Computed values

Crystal & Symmetry & Theory & Result \\
\hline
Sc2Ir3Al9 & Cmcm & r2SCAN meta-GGA & interband ε2 (3 eV) 18; interband ε2 (5 eV) 11 \\
LaNiO3 & R-3c & r²SCAN+U & interband ε2 (0.5 eV) 5.9; interband ε2 (0.75 eV) 5.6; interband ε2 (1 eV) 8.1; interband ε2 (1.25 eV) 8.3; interband ε2 (1.5 eV) 5.4; interband ε2 (2 eV) 3.3 \\